First-principles data

PET-OMAD-S (machine-learned potential) gives Ga2Al2As3Bi (Cmm2, orthorhombic) a ΔEf of -0.21 eV/atom.
GFN1-xTB (tight binding) predicts that Ga3AlSbAs3 (Pmm2) has a volume of 24.5 Å³/atom.
r2SCAN gives Mo2GeSi3 (P4/nmm) a calculated density of 7.011 g/cc, a nearest-neighbor distance averaged over all atoms of 2.601 Å, an a of 4.571 Å, a c of 7.908 Å and a mean distance between the molybdenum site and the 10 closest atoms of 2.634 Å.
r2SCAN gives KTe (Pbam) a calculated density of 3.836 g/cc, a nearest-neighbor distance averaged over all atoms of 3.170 Å, an a of 5.619 Å, a b-axis lattice constant of 10.83 Å, a c of 4.743 Å and a mean distance between the potassium site and the 11 closest atoms of 3.682 Å.
PET-OMat-S (machine-learned potential) predicts that Ga7NAs6 (R3, rhombohedral) has a lowest q = 0 optical phonon frequency ν_opt (minus sign if imaginary) of 79.55 cm-1.
HISS gives Zr5Zn (P-62m, hexagonal) (+1.5% shear strain between [1-100] and [11-20]) a DOS near EF (about ±0.2 eV) of 0.495 states/eV per atom, a strain energy per atom of 0.905 meV/atom and a shear stress of 0.851 GPa.
PET-OMat-S (machine-learned potential) gives BaSrMg4Ag6 (P6/mmm, hexagonal) a Hill-averaged shear modulus GH of 21.65 GPa, a modulus of elasticity (Hill average) of 56.18 GPa, a stiffness matrix element C11 of 70.55 GPa, a stiffness matrix element C12 of 30.61 GPa, a stiffness matrix element C13 of 31.95 GPa and a stiffness matrix element C33 of 88.64 GPa.
r2SCAN predicts that KClF2 (C2/m, monoclinic) has a computed direct gap Eg,dir of 4.172 eV.
PBEsol gives Ba2TiNbO6 (Fm-3m, cubic) a volume of 13.0 Å³/atom.
PBEsol predicts that KGaTe2 (I4/mcm, tetragonal) has a CBM effective mass of 0.25 m_0.
HISS predicts that CaLa2SnN (P4/mmm, tetragonal) has a DOS near EF (about ±0.2 eV) of 0.321 states/eV per atom.
r2SCAN+SOC gives YPd2Al3 (P6/mmm, hexagonal) a DOS near EF (about ±0.2 eV) of 0.397 states/eV per atom.
HSE06 gives SrCa2LaRh (P4/mmm, tetragonal) (remark: without LO-TO splitting) a highest optical phonon frequency at Γ of 182 cm-1.
HSE06+D3(BJ) gives Ca2GaAl (R3m, rhombohedral) a computed band gap of 0.00 eV.
HSE06+BSE predicts that MgZrN2 (R-3m) (-2% biaxial strain in the (0001) plane) has a refractive index n at 589 nm with electron-hole interaction of 3.237.
r2SCAN gives NbMoSi4 (C2/m, monoclinic) a minimum first-shell coordination distance d_min of Nb of 2.669 Å and a longest Nb bond length in the first coordination shell of 2.673 Å.